First-principles data

glassy Al2O3, one Ne atom, at one cell's bottleneck, in a ring of 5 Al and 5 O atoms, centred 1.81 Å from the nearest atom of the undisturbed glass, closest contact Ne to Al 2.17 Å by r2SCAN+rVV10 (remark: a learned potential made the glass; bonds of the glass change) → jump length across the barrier 5.1 angstrom, max. net displacement of a matrix atom in the diffusion jump 1.0 angstrom, single-hop migration barrier from the shallower site (coarser settings) 1.71 eV, diffusion barrier of that individual hop from its more stable site, with coarser settings 3.16 eV
Ru(PF3)* ⟶ Ru* + PF3* dissociation on the Al-terminated (100) facet of RuAl by harmonic transition-state theory on rev-vdW-DF2 (remark: this method missed its lab check on barriers; an adsorbate has partly split) → log10 of the site-normalized backward rate constant in s⁻¹ at unit coverages, 300 °C 0.3
perovskite SrTiO3 with 4 Ba for Sr in 8 formula units, one quasi-random cell, (001) film clamped to the lattice of LaNiO3, space group P42mc, pseudocubic axes a ≤ b, single domain at 0 K and fixed strain by LDA (remark: the same calculation in r2SCAN+rVV10 missed its lab check; functionals give different forms of the perovskite cell; for one orientation of the dopants; the cell is polar, so this may be a frozen ferroelectric's response; r2SCAN+rVV10 missed a lab check of how strain shifts anatase's soft mode; omits the quantum motion that keeps real SrTiO3 non-polar) → electric-field-induced polarisation at 1 MV/cm along the softer of the two film-normal directions 1.84 μC cm⁻², electrostatic energy density stored at 1 MV/cm in the dielectrically softer direction along the film normal 0.93 J/cm³
bare monoclinic HfO2(-111), etch step *Hf + *OH + HF(g) → *Hf-F + H2O(g) (HF turning OH into H2O; once the site has reacted with 1 HF), 1.31 nm² cell by ωB97M-V//r2SCAN+rVV10 (remark: not checked against measurements) → ΔE_ads before reaction (negative if bound) -0.72 eV, energy of the separated products relative to the separated reactants -0.35 eV, ΔE_rxn (separated reactants → adsorbed products, before desorption) -1.05 eV, E_des of the gaseous product 0.70 eV
a-SiO2 with a surface OH coverage of 4.1 per nm², reaction O-[C5H13O2Si]* + Mo(NtBu)2(NMe2)2 → O-Mo(NtBu)2(NMe2)* + [C5H13O2Si]NMe2 (Mo(NtBu)2(NMe2)2 = bis(tert-butylimido)bis(dimethylamido)molybdenum) at a full inhibitor layer of trimethoxy(propyl)silane (bound by Si(nPr)(OMe)3 + H* → SiC5H13O2* + CH4O; 2.8 per nm²), less one molecule per cell,, 1.45 nm² cell by HSE06-D3(BJ)//r2SCAN+rVV10 (remark: not checked against measurements; one patch of a glass that a learned potential made; the slab has a lower form) → E(adsorbed products) − E(separated reactants) 1.14 eV
H adatom on a freestanding SnO monolayer by dielectric-dependent range-separated hybrid r2SCAN (remark: one charge is never the lowest in HSE06 (negative U); such values missed their lab check) → (0/1+) donor level above the valence band 3.23 eV, donor ionization energy (0/1+) 2.39 eV, (+1/0) charge transition level relative to the vacuum level -3.82 eV, acceptor ionization energy (1-/0) 2.57 eV, (1-/0) acceptor level below the conduction band 3.05 eV, (0/-1) charge transition level relative to the vacuum level -4.48 eV
amorphous MoO3 with 4.1 OH per nm² (a model of molybdenum's native oxide), carrying the product of Mo(CO)6 → Mo(CO)5* + CO, reaction Mo(CO)5* + H2 → Mo(CO)5(H2) (which leaves the surface), 1.46 nm² cell by optB88-vdW//r2SCAN+rVV10 (remark: not checked against measurements; from a constrained structure, not a true saddle; one patch of a glass that a learned potential made; the precursor's own reaction is doubtful) → activation barrier relative to the adsorbed state 0.68 eV, transition-state energy relative to the separated reactants 0.53 eV
L12 Ru3Nb, averaged over orientations, single crystal with fully diffuse surfaces by r2SCAN+SOC + a Boltzmann size-effect model (remark: not checked against measurements; its bulk resistivity comes from a calculation that missed its lab check) → ρ_film (5 nm, 295 K) 18.6 μΩ·cm, ρ_film (10 nm, 295 K) 15.9 μΩ·cm, ρ_film (20 nm, 295 K) 14.5 μΩ·cm, ρ_film (50 nm, 295 K) 13.7 μΩ·cm
gas-phase dissociative electron attachment e⁻ + SiH2(NMe2) → SiH(NMe2) + H⁻ by B2GP-PLYP-D3(BJ)//ωB97X-D3(BJ) (remark: not checked against measurements) → thermodynamic threshold (T = 0 K) 1.62 eV
amorphous InGaZnO4 (cooled at 3 K/ps), H atom (of a hydroxyl; nearest O at 0.972 and 1.93 Å; its O has Ga at 1.94 Å (which has 6 O), Ga at 2.07 Å (5 O), Zn at 2.50 Å (5 O)) at interstitial H (charge -1; as a hydroxyl; nearest metals Ga at 2.4 Å, Ga at 2.5 Å, Zn at 2.5 Å, Ga at 2.6 Å and In at 2.7 Å) by LAK on r2SCAN geometries (remark: such values missed their lab check, which had only other elements; a learned potential made the glass; metals trap two of the electrons, and in HSE06 such forms are almost never as stable as charge +1; includes a lasting rearrangement of the glass) → ²H quadrupole coupling constant C_Q 0.267 MHz, η (EFG) 0.03
the reaction SiI2N(C(CH3)(NCH3))(CH3)* → Me-amd* + SiI2* on Ru/Si-terminated CsCl-type RuSi(110), Me-amd: N,N'-dimethylacetamidinate by r2SCAN+rVV10//rev-vdW-DF2 (remark: the same calculation in rev-vdW-DF2 missed its lab check; further bonds break past the saddle) → transition-state energy relative to the adsorbed reactant 0.56 eV
AlTi2C (P6_3/mmc), vacancy-mediated Ag diffusion, on Al's site, paired with a vacancy of Al by PBEsol on r2SCAN geometries (remark: not checked against measurements) → binding energy of the solute–vacancy pair (positive values mean binding) 0.15 eV
shorted FeCAP made of (001)-oriented Pca21 Hf0.5Zr0.5O2 and (100)-oriented, oxygen-terminated RuO2 electrodes, 8 cation planes thick, ordered alloy, rutile RuO2 strained to fit the film, abrupt single-domain model, polarization counted from cubic fluorite, at the interface that the polarization points away from by r2SCAN+rVV10 (remark: not checked against measurements; the film became distorted at an interface; the film reconstructed here) → areal density of contacts between hafnium in the film and ruthenium in the electrode 6.3 per nm², length of the shortest contact between hafnium in the film and ruthenium in the electrode 3.05 angstrom, average contact length d_avg from hafnium in the film to ruthenium in the electrode 3.20 angstrom
the gas-phase dissociative ionization e⁻ + PhEt → C8H9 (SMILES C[CH]c1ccccc1) + H⁺ + 2 e⁻, parent molecule: ethylbenzene by r2SCAN-D4//ωB97X-D3(BJ) → thermodynamic threshold (T = 0 K) 17.03 eV
clean NiAl(110) surface, surface Al atom (bonded to 6 Ni and 4 Al, and to In of the adsorbate; 0.1 Å below the adsorbate-free surface's top heavy atom; one of 2 alike) beside reacted InMe3 (split into C2H6In (on Al and Ni) and CH3 (on Al and Ni)), coverage 1.08 per nm² by PBEsol ΔSCF on r2SCAN+rVV10 geometries (remark: its lab check passed, but had no case like this; other products may be lower) → ΔE_B(Al 2p3/2) relative to the substrate line 0.03 eV
GaAs (F-43m), under a constant hydrostatic tension of 2 GPa, in shear on (111) along [11-2], other stresses relaxed, stress and strain counted from the hydrostatic state by r²SCAN → strain enthalpy ΔH at shear strain γ = 42% 301.8 meV/atom, strain enthalpy ΔH at shear strain γ = 45.5% 336.8 meV/atom, strain enthalpy ΔH at shear strain γ = 49% 370.8 meV/atom, strain enthalpy ΔH at shear strain γ = 52.5% 403.9 meV/atom
non-crystalline Ga2O3, O atom (bonded to 3 Ga; 3.01 Å from the defect) at interstitial H (charge +1; as a hydroxyl; nearest metals Ga at 2.3 Å, Ga at 2.6 Å, Ga at 2.7 Å, Ga at 2.8 Å and Ga at 2.9 Å) by LAK on r2SCAN geometries (remark: such values missed their lab check; a learned potential made the glass; includes a lasting rearrangement of the glass) → ¹⁷O C_Q 5.76 MHz
non-crystalline In-Ga oxide of metal composition In:Ga = 1:2, Ga atom (neighbours O at 1.78, 1.95 and 1.97 Å; nearest metal Ga at 2.92 Å; 4.09 Å from the defect) with the most spin in its sphere at an O vacancy (charge +1; the missing O was bonded to 1 In and 2 Ga; nearest metals Ga at 1.7 Å, In at 1.9 Å, Ga at 2.3 Å, In at 2.7 Å and Ga at 3.5 Å) by r²SCAN (remark: a learned potential made the glass; this form is never the stable one in HSE06) → s-projected atomic spin population (PAW sphere) 0.136 electrons, p-projected spin density integrated over the atomic PAW sphere 0.105 electrons, d-orbital spin population in the atom's PAW sphere 0.003 electrons
H2 adsorbed on the (111) face of NiSi terminated by both nickel and silicon and already bearing 10.4 silicon adatoms per square nanometer, 1.16 nm² cell by r2SCAN+rVV10//rev-vdW-DF2 (remark: the same calculation in rev-vdW-DF2 missed its lab check on clean surfaces) → adsorption energy ΔE_ads (exothermic negative) -0.07 eV, ΔE_ads relative to the clean surface (positive = weaker adsorption) -0.01 eV
dissociation of adsorbed SiCl3 into SiCl2* and Cl* on Si-terminated TaSi2(10-12) by RPBE//rev-vdW-DF2 (remark: not checked against measurements) → ΔE_r (each adsorbed species calculated separately) -0.17 eV
beta-Si3N4, N_i, net spin 1 μB at charge 0 and 0 μB at charge -1, in a metastable form at charge -1 by HSE06 (remark: such barriers missed their lab check, and real ones can be far lower) → classical activation energy for electron capture at charge 0, from the CC diagram 1.17 eV, Marcus barrier for electron capture in charge state 0 0.96 eV, hole capture barrier from Marcus theory (initial charge state -1) 0.89 eV
Cu (Fm-3m), cleavage fracture along a (111) sheet of N_i defects, 4.52 N per nm² or 1 per 4 primitive cells of the plane, neutral cell, cut between atomic planes 2.06 Å apart by RPBE on rescaled r2SCAN geometries (remark: not checked against measurements) → change in rigid work of separation per N atom relative to the pure crystal -0.26 eV, maximum traction under rigid separation (estimated at the r2SCAN peak-traction opening) 17.2 GPa, peak traction change Δσ_max/σ_max,0 relative to the pure crystal (estimated at the r²SCAN peak opening) -0.7 %
Ge, S_Ge–v_Ge, at the measured lattice, charge -2, atom: S with 3 Ge at 2.41 to 2.42 Å, part of the defect by r²SCAN → ground-state partial charge on sulfur from Bader analysis -0.75 e
the gas-phase dissociative electron attachment e⁻ + MoO2Cl2(OH2) → MoO2Cl(OH2)⁻ (as loosely held pieces) + Cl by r2SCAN-D4//ωB97X-D3(BJ) (remark: not checked against measurements; a ground state's spin is unsure) → thermodynamic threshold (T = 0 K) 1.89 eV